Computed values

compound & case & method & remark & result \\
\hline
amorphous mixed oxide of indium, gallium and zinc in the atomic proportions 2:1:3 & O atom (bonded to 4 Zn; 2.40 Å from the defect) at interstitial H (charge -1; as H on metal; nearest metals Zn at 1.9 Å, In at 1.9 Å, Zn at 2.1 Å, Zn at 2.2 Å and In at 3.4 Å) & r²SCAN & such values missed their lab check; a learned potential made the glass; usually not the lowest form at this charge; includes a lasting rearrangement of the glass & quadrupole coupling C_Q of ¹⁷O 2.02 MHz; field-gradient asymmetry η 0.17 \\
non-crystalline In-Zn oxide of metal composition In:Zn = 1:2 & O atom (bonded to 4 Zn; 3.54 Å from the defect) at an O vacancy (charge +2; the missing O was bonded to 3 Zn; nearest metals Zn at 2.1 Å, Zn at 2.2 Å, Zn at 2.8 Å, Zn at 2.8 Å and Zn at 3.2 Å) & HSE06 on r²SCAN geometries & such values missed their lab check; a learned potential made the glass & quadrupole coupling C_Q of ¹⁷O 2.46 MHz \\
amorphous mixed oxide of indium, gallium and zinc in the atomic proportions 1:4:1 & O atom (bonded to 1 In and 2 Ga at 1.82 to 2.10 Å) (the lower in coupling of 2 such), defect-free quenched configuration #4 & HSE06 on r²SCAN geometries & such values missed their lab check; a learned potential made the glass & quadrupole coupling C_Q of ¹⁷O 4.52 MHz \\
amorphous mixed oxide of indium, gallium and zinc in the atomic proportions 2:3:1 & O atom (bonded to 2 Ga and 1 Zn; 3.05 Å from the defect) at an O vacancy holding two H (charge +2; as one H on metal and a hydroxyl; the missing O was bonded to 1 In, 2 Ga and 1 Zn; nearest metals Ga at 1.8 Å, Ga at 2.3 Å, In at 2.4 Å, Zn at 2.8 Å and Ga at 3.4 Å) & LAK on r²SCAN geometries & such values missed their lab check; a learned potential made the glass; the sign means little, as η is near 1 & quadrupole coupling C_Q of ¹⁷O 3.89 MHz \\
amorphous mixed oxide of indium, gallium and zinc in the atomic proportions 1:3:6 & O atom (bonded to 1 Ga and 3 Zn; 2.78 Å from the defect) at interstitial H (charge -1; as H on metal; nearest metals Zn at 1.7 Å, Zn at 1.8 Å, Zn at 1.9 Å, Zn at 2.4 Å and Ga at 3.1 Å) & r²SCAN & such values missed their lab check; a learned potential made the glass; usually not the lowest form at this charge; includes a lasting rearrangement of the glass & quadrupole coupling C_Q of ¹⁷O -3.12 MHz; field-gradient asymmetry η 0.04 \\
non-crystalline Ga-Zn oxide of metal composition Ga:Zn = 1:2 & O atom (bonded to 1 Ga and 3 Zn; 3.42 Å from the defect) at an O vacancy with one H 4.0 Å away (charge -1; as H on metal; the missing O was bonded to 1 Ga and 2 Zn; the metals nearest to the vacant site are Zn at 1.4 Å, Zn at 1.7 Å, Ga at 2.1 Å, Ga at 3.1 Å and Zn at 3.2 Å) & HSE06 on r²SCAN geometries & such values missed their lab check; a learned potential made the glass; metals trap two of the electrons, and in HSE06 such forms are almost never as stable as charge +1 & quadrupole coupling C_Q of ¹⁷O -4.02 MHz \\
amorphous mixed oxide of indium, gallium and zinc in the atomic proportions 1:3:2 & O atom (bonded to 1 Ga and 2 Zn at 1.85 to 1.91 Å), defect-free quenched configuration #6 & HSE06 on r²SCAN geometries & such values missed their lab check; a learned potential made the glass & quadrupole coupling C_Q of ¹⁷O -3.58 MHz \\
non-crystalline Ga-Zn oxide of metal composition Ga:Zn = 5:1 & O atom (bonded to 3 Ga and 1 Zn; 3.76 Å from the defect) at an O vacancy (charge +2; the missing O was bonded to 2 Ga and 1 Zn; nearest metals Ga at 1.8 Å, Zn at 2.4 Å, Ga at 2.5 Å, Ga at 3.2 Å and Ga at 3.5 Å) & r²SCAN & such values missed their lab check; a learned potential made the glass; the sign means little, as η is near 1 & quadrupole coupling C_Q of ¹⁷O 1.94 MHz; field-gradient asymmetry η 0.98 \\
non-crystalline In-Zn oxide of metal composition In:Zn = 1:1 & O atom (bonded to 2 In and 2 Zn; to 2 In and 1 Zn without the defect; 2.65 Å from the defect) at interstitial H (charge -1; as H on metal; nearest metals In at 1.9 Å, Zn at 2.0 Å, In at 2.2 Å, In at 3.0 Å and In at 3.4 Å) & r²SCAN & such values missed their lab check; a learned potential made the glass; usually not the lowest form at this charge; includes a lasting rearrangement of the glass & quadrupole coupling C_Q of ¹⁷O 1.73 MHz; field-gradient asymmetry η 0.22 \\
amorphous mixed oxide of indium, gallium and zinc in the atomic proportions 1:2:1 & O atom (bonded to 2 In and 1 Zn; 2.78 Å from the defect) at an O vacancy (charge +2; the missing O was bonded to 2 Ga and 2 Zn; nearest metals Ga at 2.1 Å, Zn at 2.2 Å, Zn at 2.5 Å, Ga at 2.6 Å and Ga at 3.4 Å) & HSE06 on r²SCAN geometries & such values missed their lab check; a learned potential made the glass & quadrupole coupling C_Q of ¹⁷O 5.41 MHz \\
amorphous mixed oxide of indium, gallium and zinc in the atomic proportions 3:1:1 & O atom (bonded to 2 In and 1 Ga; 3.37 Å from the defect) at an O vacancy (charge 0; the missing O was bonded to 2 In and 2 Zn; nearest metals Zn at 1.6 Å, Zn at 1.8 Å, In at 1.8 Å, In at 2.5 Å and Zn at 3.7 Å) & HSE06 on r²SCAN geometries & such values missed their lab check; a learned potential made the glass & quadrupole coupling C_Q of ¹⁷O 4.15 MHz \\
amorphous In-Zn oxide (In:Zn = 1:5) & O atom (bonded to 1 In and 3 Zn; 2.69 Å from the defect) at an O vacancy holding two H (charge 0; as two H on metals; the missing O was bonded to 2 In and 2 Zn; nearest metals Zn at 2.1 Å, Zn at 2.1 Å, In at 2.2 Å, In at 2.8 Å and Zn at 3.2 Å) & r²SCAN & such values missed their lab check; a learned potential made the glass; the sign means little, as η is near 1 & quadrupole coupling C_Q of ¹⁷O -1.49 MHz; field-gradient asymmetry η 0.97 \\